Simulation summary

With r2SCAN, we obtain for V4WFe5 (P4/mmm) an average net Bader charge per V atom of 0.81 e, an average net Bader charge per W atom of 0.05 e and an average net Bader charge per Fe atom of -0.66 e.

With r2SCAN, we obtain for LaGa4Al (Cmcm, no. 63) a ⟨V_Bader⟩(La) of 22.6 Å^3, a ⟨V_Bader⟩(Ga) of 21.6 Å^3 and a ⟨V_Bader⟩(Al) of 12.4 Å^3.

With r2SCAN, we obtain for RbH4Cl (Pmmn, no. 59) an energy offset between the first and second valence bands of 0.00 eV.

Calculations on Zn2Fe3CrO8 (R-3m, no. 166) with r2SCAN+U yield an elastic stiffness constant C11 of 304 GPa, an elastic stiffness constant C12 of 140 GPa, an elastic stiffness constant C13 of 124 GPa, an elastic stiffness constant C33 of 308 GPa, an elastic stiffness constant C44 of 66.0 GPa and an elastic stiffness constant C14 of 17.3 GPa.

Calculations on C19H11BrN2O3 (P-1) with HSE06 yield a computed electronic band gap of 3.06 eV.

With r2SCAN, we obtain for SrZnSn (P63/mmc) a bulk resistivity times mean free path along the axis where the product is largest of 201 ×10⁻¹⁶ Ω m².

With HSE06, we obtain for C8H8Br2O (P21) a computed direct gap Eg^dir of 4.64 eV and a computed Eg (with SOC) of 4.62 eV.

Calculations on V6IrSb (Pm-3, no. 200) with r2SCAN yield a computed Eg (with SOC) of 0.00 eV.

Calculations on La2Ni3InSi4 (P-4m2, no. 115) with r2SCAN yield an ε2^inter(0.5 eV) of 39, an ε2^inter(0.75 eV) of 24, an ε2^inter(1 eV) of 22, an ε2^inter(1.25 eV) of 20, an ε2^inter(1.5 eV) of 19 and an ε2^inter(2 eV) of 17.

With r2SCAN, we obtain for Rb2Ni3NpS6 (Fmmm, no. 69) a rubidium 4p occupation number per atom of 6.0, an occupied Rb 4p band centre relative to the VBM of -11.10 eV, a nickel 3d occupation number per atom of 8.7, an occupied Ni 3d band centre relative to the VBM of -1.67 eV, a neptunium 6d occupation number per atom of 2.4 and a neptunium 5f occupation number per atom of 3.9.

Calculations on Pt2Te3S (C2/m) with r2SCAN+rVV10 yield a DOS at EF with SOC of 0.25 per eV per atom.

With r2SCAN+rVV10, we obtain for K3PoS2 (P-62m, no. 189) a distance between nearest sulfur atoms of 2.15 Å, a distance between nearest polonium atoms of 3.08 Å and a K–S nearest-neighbor distance of 3.09 Å.

Calculations on VCuSi (Pnma, no. 62) with r2SCAN yield a magnetic moment per atom of 0.00 μ_B/atom.

Calculations on C14H12CuN6NiO2 (C2/c, no. 15) with r2SCAN+rVV10 yield a shear modulus of 11.6 GPa, a modulus of elasticity of 30.5 GPa, a transverse contraction ratio of 0.32, a density of 1.89 g/cm^3, a bulk modulus of elasticity of 15.6 GPa and an A^U of 13.

With r2SCAN+U, we obtain for YFeO3 (R-3c) a VB1–VB2 splitting in the spin channel of the VBM of 0.21 eV.

Calculations on C2H10K4N2OPbSe4 (P-1, no. 2) with r2SCAN+rVV10 yield a ⟨V_Bader⟩(K) of 22.1 Å^3, a ⟨V_Bader⟩(Pb) of 25.0 Å^3, a ⟨V_Bader⟩(C) of 7.8 Å^3, a ⟨V_Bader⟩(O) of 20.4 Å^3, a ⟨V_Bader⟩(N) of 15.3 Å^3 and a ⟨V_Bader⟩(H) of 5.0 Å^3.